cubic ZrCuHg$_2$ [F$\bar{4}$3m]; r2SCAN meta-GGA; density of states within about 0.2 eV of the Fermi energy: 0.392 states/eV per atom; mean magnitude of the group velocity on the Fermi surface: 6.032 10⁵ m/s
cubic Zr$_3$Cu [Pm$\bar{3}$m]; MS2; density of states within about 0.2 eV of the Fermi energy: 1.239 states/eV per atom; mean magnitude of the group velocity on the Fermi surface: 2.824 10⁵ m/s
orthorhombic SbGa$_2$As$_3$ [Imm2]; r2SCAN meta-GGA; density of states within about 0.2 eV of the Fermi energy: 0.134 states/eV per atom
Li2AuBi [Fm-3m]; r2SCAN+D3(BJ); density of states within about 0.2 eV of the Fermi energy: 0.278 states/eV per atom; mean magnitude of the group velocity on the Fermi surface: 11.22 10⁵ m/s
monoclinic PdPt$_3$Ge$_4$ [Pm]; rVV10; density of states within about 0.2 eV of the Fermi energy: 0.275 states/eV per atom
PtPdNi2Ge4 [Pm]; DFT-LDA; density of states within about 0.2 eV of the Fermi energy: 0.283 states/eV per atom
TaW [Cmmm], -1.5% uniaxial strain along [010]; PBEsol+SOC; density of states within about 0.2 eV of the Fermi energy: 0.766 states/eV per atom; mean magnitude of the group velocity on the Fermi surface: 6.161 10⁵ m/s
rock-salt zirconium(IV) carbide; SCAN; density of states within about 0.2 eV of the Fermi energy: 0.136 states/eV per atom
TaWCrP3 [P3m1], on the lattice of TaWMoP3; r2SCAN meta-GGA; density of states within about 0.2 eV of the Fermi energy: 0.552 states/eV per atom
tetragonal MnNiO$_2$ [I4$_1$/amd]; PW91; density of states within about 0.2 eV of the Fermi energy: 0.608 states/eV per atom; spin polarization near E$_F$: 0.59 %; maximum site-projected spin moment: 4.069 μB
monoclinic CoAu$_2$Cu [C2/m], -1% biaxial strain in the (100) plane; revPBE; density of states within about 0.2 eV of the Fermi energy: 0.919 states/eV per atom; mean magnitude of the group velocity on the Fermi surface: 2.929 10⁵ m/s; spin polarization near E$_F$: -68.40 %; maximum site-projected spin moment: 1.710 μB
tetragonal TaSF$_2$ [P4/mmm], +2% biaxial strain in the (001) plane; DFT (PBEsol); density of states within about 0.2 eV of the Fermi energy: 0.487 states/eV per atom; mean magnitude of the group velocity on the Fermi surface: 4.853 10⁵ m/s; average of the two in-plane principal stresses (tension taken as positive): 5.128 GPa
GeSb2Se4 [R-3m]; revPBE+D3(BJ) (remark: doubtful); density of states within about 0.2 eV of the Fermi energy: 0.354 states/eV per atom
tetragonal BaFe$_2$HfO$_6$ [P4/mmm]; DFT (PBEsol); density of states within about 0.2 eV of the Fermi energy: 0.527 states/eV per atom; spin polarization near E$_F$: -54.70 %; maximum site-projected spin moment: 1.877 μB
α-SnO [P4/nmm], +2.4% uniaxial strain along [001], other dimensions held; DFT-LDA; density of states within about 0.2 eV of the Fermi energy: 0.051 states/eV per atom; strain energy E$_s$: 0.958 meV atom⁻¹; uniaxial normal stress (compression negative): 1.018 GPa
rhombohedral ScGaSb$_2$ [R$\bar{3}$m]; PW91; density of states within about 0.2 eV of the Fermi energy: 0.657 states/eV per atom; mean magnitude of the group velocity on the Fermi surface: 5.597 10⁵ m/s
Ag [Fm-3m]; DFT (PBEsol) (remark: doubtful); density of states within about 0.2 eV of the Fermi energy: 0.263 states/eV per atom; c$_{11}$: 144.6 GPa; ν$_{VRH}$: 0.369; isotropic aggregate V$_P$: 3.931 km/s [observed: C11 = 119 GPa (single crystal), Poisson's ratio = 0.38 (fcc), longitudinal speed of sound = 3.6 km/s (approximate)]
CdSiN2 [P-6m2], on the lattice of ZnSiN2; DFT-LDA; density of states within about 0.2 eV of the Fermi energy: 0.353 states/eV per atom; mean magnitude of the group velocity on the Fermi surface: 5.524 10⁵ m/s
orthorhombic TiVSi$_4$ [Amm2], +3.6% biaxial strain in the (001) plane, other dimensions held; DFT (PBE); density of states within about 0.2 eV of the Fermi energy: 0.554 states/eV per atom
SrCuZnGe2 [I-4m2], +1.5% biaxial strain in the (001) plane, other dimensions held; DFT (PBE); density of states within about 0.2 eV of the Fermi energy: 0.259 states/eV per atom; strain energy E$_s$: 3.951 meV atom⁻¹; average of the two in-plane principal stresses (tension taken as positive): 2.041 GPa
TeMoO$_6$, 2D form; DFT (PBEsol); density of states within about 0.2 eV of the Fermi energy: 0.645 states/eV per atom
Bi2RuFeO6 [R3], +1.2% uniaxial strain along [0001]; r2SCAN meta-GGA; density of states within about 0.2 eV of the Fermi energy: 0.596 states/eV per atom; spin polarization near E$_F$: 2.13 %; maximum site-projected spin moment: 3.924 μB
Ge3SiC2 [P3m1], at 1 GPa; DFT-LDA; density of states within about 0.2 eV of the Fermi energy: 0.286 states/eV per atom
cubic NiSi$_2$ (nickel disilicide) [Fm$\bar{3}$m]; DFT (PBE); density of states within about 0.2 eV of the Fermi energy: 0.304 states/eV per atom; mean magnitude of the group velocity on the Fermi surface: 6.822 10⁵ m/s; modulus of rigidity (Hill average): 47.33 GPa; Hill Young's modulus E$_H$: 128.0 GPa; c$_{11}$: 181.0 GPa; c$_{12}$: 126.8 GPa